Calculated properties

With TASK, we obtain for HfGeN2O in Cc (biaxially strained by -1% in the (001) plane) (remark: doubtful) a mean electron mass of 1.84 m_e. Calculations on CeSi in Pnma with rMS-RPBEl yield a density of states within about 0.2 eV of the Fermi level of 2.227 states/eV per atom, a spin polarisation near the Fermi level of 55.60 % and a largest spin moment on one atom of 0.722 μB.